Calculated properties

With r2SCAN with a full core hole, we obtain for an O atom (of a hydroxyl; neighbours In at 2.12 Å (which has 6 O), In at 2.31 Å (6 O); H at 0.967 Å; 0.97 Å from the defect) at interstitial H (charge +1; as a hydroxyl; nearest metals In at 2.7 Å, Ga at 2.9 Å, In at 2.9 Å, Ga at 3.2 Å and Ga at 3.3 Å) in amorphous InGaZnO_x (In/Ga/Zn molar ratio 1/2/1) (remark: such values missed their lab check; a learned potential made the glass; includes a lasting rearrangement of the glass) an O K-edge absorption onset shift relative to the same atom without the defect of 1.82 eV and an O K-edge absorption centroid shift relative to the same atom without the defect of 0.42 eV. With r2SCAN with a full core hole, we obtain for an O atom (neighbours In at 2.07 Å (which has 4 O), In at 2.13 Å (4 O), In at 2.26 Å (5 O), In at 2.29 Å (5 O); 3.95 Å from the defect) at an O vacancy (charge +2; the missing O was bonded to 4 In; nearest metals In at 2.2 Å, In at 2.3 Å, In at 2.3 Å, In at 2.7 Å and In at 3.6 Å) in a-In2O3 (remark: such values missed their lab check; a learned potential made the glass; includes a lasting rearrangement of the glass) an O K-edge absorption onset shift relative to the same atom without the defect of 0.05 eV and an O K-edge absorption centroid shift relative to the same atom without the defect of -0.20 eV. With r2SCAN with a full core hole, we obtain for an O atom (neighbours Ga at 1.84 Å (which has 3 O), Zn at 1.95 Å (4 O), In at 2.16 Å (6 O); 3.06 Å from the defect) at an O vacancy (charge 0; the missing O was bonded to 1 In, 2 Ga and 1 Zn; nearest metals Ga at 1.7 Å, Zn at 1.8 Å, In at 2.4 Å, Ga at 2.5 Å and Ga at 3.4 Å) in amorphous InGaZnO4 of low density (5.53 g/cm³) (remark: such values missed their lab check; a learned potential made the glass) an O K-edge absorption onset shift relative to the same atom without the defect of -0.42 eV and an O K-edge absorption centroid shift relative to the same atom without the defect of 0.31 eV. Calculations on an O atom (neighbours Ga at 1.91 Å (which has 5 O), Ga at 1.93 Å (5 O), In at 2.13 Å (5 O); 3.03 Å from the defect) at an O vacancy (charge 0; the missing O was bonded to 1 In and 2 Ga; nearest metals Ga at 2.0 Å, In at 2.0 Å, Ga at 2.7 Å, Ga at 3.2 Å and In at 3.5 Å) in amorphous In-Ga mixed oxide with a molar In-to-Ga ratio of 3:1 with r2SCAN with half a core hole (remark: such values missed their lab check; a learned potential made the glass) yield an O K-edge absorption onset shift relative to the same atom without the defect of 0.28 eV and an O K-edge absorption centroid shift relative to the same atom without the defect of 0.04 eV. With r2SCAN with a full core hole, we obtain for an O atom (neighbours Ga at 1.89 Å (which has 5 O), Ga at 1.90 Å (4 O), Ga at 1.93 Å (4 O); 3.84 Å from the defect) at an O vacancy (charge +2; the missing O was bonded to 3 Ga; nearest metals Ga at 1.7 Å, Ga at 2.0 Å, Ga at 2.0 Å, Ga at 3.0 Å and Ga at 3.5 Å) in a-Ga2O3 (remark: such values missed their lab check; a learned potential made the glass; includes a lasting rearrangement of the glass) an O K-edge absorption onset shift relative to the same atom without the defect of 0.34 eV and an O K-edge absorption centroid shift relative to the same atom without the defect of -0.47 eV. With r2SCAN with a full core hole, we obtain for an O atom (neighbours In at 2.06 Å (which has 5 O), In at 2.13 Å (6 O), In at 2.15 Å (5 O); 2.97 Å from the defect) at an O vacancy (charge +2; the missing O was bonded to 1 In and 2 Ga; nearest metals In at 2.1 Å, Ga at 2.6 Å, Ga at 2.7 Å, Zn at 3.2 Å and In at 3.3 Å) in amorphous InGaZnO_x (In/Ga/Zn molar ratio 2/1/1) (remark: such values missed their lab check; a learned potential made the glass) an O K-edge absorption onset shift relative to the same atom without the defect of -0.44 eV and an O K-edge absorption centroid shift relative to the same atom without the defect of -0.05 eV. With r2SCAN with a full core hole, we obtain for an O atom (neighbours Zn at 1.99 Å (which has 3 O), In at 2.08 Å (5 O), In at 2.11 Å (5 O), Zn at 2.42 Å (4 O); 2.39 Å from the defect) at an O vacancy (charge 0; the missing O was bonded to 1 In and 3 Zn; nearest metals Zn at 1.5 Å, Zn at 1.7 Å, Zn at 1.7 Å, Zn at 2.7 Å and In at 3.0 Å) in amorphous In-Zn mixed oxide with a molar In-to-Zn ratio of 1:1 (remark: such values missed their lab check; a learned potential made the glass; it may ionize in a larger cell; includes a lasting rearrangement of the glass) an O K-edge absorption onset shift relative to the same atom without the defect of -0.65 eV and an O K-edge absorption centroid shift relative to the same atom without the defect of -0.26 eV. With r2SCAN with half a core hole, we obtain for an O atom (neighbours Ga at 1.94 Å (which has 4 O), Ga at 1.98 Å (3 O), In at 2.23 Å (6 O), In at 2.41 Å (5 O); 1.71 Å from the defect) at an O vacancy (charge 0; the missing O was bonded to 1 In and 2 Ga; nearest metals Ga at 1.4 Å, In at 1.9 Å, Ga at 2.0 Å, In at 3.5 Å and In at 3.6 Å) in amorphous InGaZnO_x (In/Ga/Zn molar ratio 4/1/1) (remark: such values missed their lab check; a learned potential made the glass) an O K-edge absorption onset shift relative to the same atom without the defect of 0.20 eV and an O K-edge absorption centroid shift relative to the same atom without the defect of -0.38 eV. Calculations on an O atom (neighbours Zn at 2.00 Å (which has 4 O), In at 2.10 Å (5 O), In at 2.11 Å (6 O), Zn at 2.13 Å (4 O); 2.59 Å from the defect) at an O vacancy (charge 0; the missing O was bonded to 2 In and 2 Zn; nearest metals In at 1.4 Å, Zn at 2.2 Å, Zn at 2.6 Å, Zn at 2.6 Å and In at 2.7 Å) in amorphous InGaZnO_x (In/Ga/Zn molar ratio 5/1/6) with LAK with a full core hole on r2SCAN geometries (remark: such values missed their lab check; a learned potential made the glass) yield an O K-edge absorption onset shift relative to the same atom without the defect of -0.34 eV and an O K-edge absorption centroid shift relative to the same atom without the defect of -0.09 eV. Calculations on an O atom (of a hydroxyl; neighbours Zn at 2.11 Å (which has 4 O), In at 2.28 Å (5 O), In at 2.48 Å (5 O); H at 0.982 Å; 0.98 Å from the defect) at interstitial H (charge +1; as a hydroxyl; nearest metals In at 2.5 Å, Zn at 2.7 Å, In at 2.8 Å, Ga at 2.9 Å and In at 3.1 Å) in amorphous InGaZnO_x (In/Ga/Zn molar ratio 2/1/2) with LAK with a full core hole on r2SCAN geometries (remark: such values missed their lab check; a learned potential made the glass) yield an O K-edge absorption onset shift relative to the same atom without the defect of 1.75 eV and an O K-edge absorption centroid shift relative to the same atom without the defect of 0.91 eV. With r2SCAN with half a core hole, we obtain for an O atom (of a hydroxyl; neighbours Ga at 1.91 Å (which has 4 O), Zn at 1.92 Å (4 O); H at 0.988 Å; 0.99 Å from the defect) at interstitial H (charge +1; as a hydroxyl; nearest metals Zn at 2.2 Å, Ga at 2.5 Å, Ga at 2.8 Å, Zn at 2.8 Å and In at 3.0 Å) in amorphous In-Ga-Zn oxide (In:Ga:Zn = 3:1:2) (remark: such values missed their lab check; a learned potential made the glass) an O K-edge absorption onset shift relative to the same atom without the defect of 1.00 eV and an O K-edge absorption centroid shift relative to the same atom without the defect of 1.08 eV. With r2SCAN with a full core hole, we obtain for an O atom (neighbours Ga at 1.86 Å (which has 4 O), Ga at 2.06 Å (4 O), In at 2.18 Å (6 O), In at 2.33 Å (6 O); 2.35 Å from the defect) at an O vacancy (charge 0; the missing O was bonded to 1 In and 2 Ga; nearest metals Ga at 1.6 Å, In at 1.7 Å, Ga at 2.4 Å, Zn at 2.6 Å and In at 3.4 Å) in amorphous In-Ga-Zn oxide (In:Ga:Zn = 3:1:1) (remark: such values missed their lab check; a learned potential made the glass) an O K-edge absorption onset shift relative to the same atom without the defect of -0.03 eV and an O K-edge absorption centroid shift relative to the same atom without the defect of -0.26 eV. Calculations on an O atom (neighbours Ga at 1.90 Å (which has 5 O), Zn at 2.16 Å (4 O), In at 2.16 Å (5 O), Zn at 2.17 Å (5 O); 2.49 Å from the defect) at an O vacancy (charge +2; the missing O was bonded to 3 In and 1 Ga; nearest metals In at 2.3 Å, In at 2.3 Å, Ga at 2.5 Å, In at 2.6 Å and In at 3.4 Å) in amorphous InGaZnO_x (In/Ga/Zn molar ratio 5/1/3) with r2SCAN with half a core hole (remark: such values missed their lab check; a learned potential made the glass) yield an O K-edge absorption onset shift relative to the same atom without the defect of -0.11 eV and an O K-edge absorption centroid shift relative to the same atom without the defect of -0.43 eV. Calculations on an O atom (of a hydroxyl; neighbours Zn at 1.97 Å (which has 4 O), In at 2.15 Å (5 O), Zn at 2.24 Å (4 O); H at 1.005 Å; 1.0 Å from the defect) at interstitial H (charge +1; as a hydroxyl; nearest metals Zn at 2.4 Å, In at 2.5 Å, Zn at 2.6 Å, In at 2.7 Å and Ga at 3.0 Å) in amorphous In-Ga-Zn oxide (In:Ga:Zn = 4:2:3) with r2SCAN with half a core hole (remark: such values missed their lab check; a learned potential made the glass) yield an O K-edge absorption onset shift relative to the same atom without the defect of 2.09 eV and an O K-edge absorption centroid shift relative to the same atom without the defect of 1.38 eV. Calculations on an O atom (of a hydroxyl; neighbours Ga at 1.92 Å (which has 5 O), In at 2.21 Å (6 O), In at 2.52 Å (6 O); H at 0.969 Å; 0.97 Å from the defect) at interstitial H (charge +1; as a hydroxyl; nearest metals Ga at 2.4 Å, In at 2.6 Å, Ga at 2.9 Å, In at 3.0 Å and In at 3.2 Å) in amorphous In-Ga mixed oxide with a molar In-to-Ga ratio of 1:1 with r2SCAN with half a core hole (remark: such values missed their lab check; a learned potential made the glass) yield an O K-edge absorption onset shift relative to the same atom without the defect of 2.61 eV and an O K-edge absorption centroid shift relative to the same atom without the defect of 1.56 eV. With r2SCAN with half a core hole, we obtain for an O atom (neighbours Ga at 1.89 Å (which has 4 O), Zn at 1.97 Å (4 O), Zn at 2.01 Å (4 O), Zn at 2.04 Å (4 O); 2.21 Å from the defect) at an O vacancy (charge +2; the missing O was bonded to 2 Ga and 1 Zn; nearest metals Ga at 1.7 Å, Zn at 1.9 Å, Ga at 1.9 Å, Zn at 3.3 Å and In at 3.3 Å) in amorphous In-Ga-Zn oxide (In:Ga:Zn = 1:1:2) (remark: such values missed their lab check; a learned potential made the glass; the structure isn't a minimum in HSE06; includes a lasting rearrangement of the glass) an O K-edge absorption onset shift relative to the same atom without the defect of 0.87 eV and an O K-edge absorption centroid shift relative to the same atom without the defect of 0.06 eV. With r2SCAN with half a core hole, we obtain for a hydroxyl's O at interstitial H (charge +1) in amorphous InGaZnO_x (In/Ga/Zn molar ratio 1/3/6) (remark: such values missed their lab check; a learned potential made the glass; some sites aren't minima in HSE06; some sites include a lasting rearrangement of the glass) a ΔE_onset at the O K absorption edge (same atom, with defect minus without), mean over the 3 sites with 1 Ga + 1 Zn coordination of 2.14 eV, a ΔE_onset at the O K absorption edge (same atom, with defect minus without), mean over the 3 sites with 1 In + 2 Zn coordination of 1.79 eV, a shift of the onset of the O K-edge absorption (relative to the same atom without the defect, mean over the 3 sites where it's bonded to 3 Zn) of 1.98 eV, a ⟨ΔE_centroid⟩ (O K-edge XAS, same atom with defect minus without, mean over 15 sites) of 1.36 eV, a lowest value over 15 sites of the oxygen K-edge X-ray absorption centroid shift, referenced to the same atom without the defect of 0.88 eV and an O K-edge XANES centroid shift vs. the same atom without the defect (max of 15 sites) of 1.62 eV.